Computed values

Within r2SCAN, Rb2NiH4(100) surface in I4/mmm, #139 (14.6 Å film) is found to have a CBM depth below vacuum of 1.85 eV.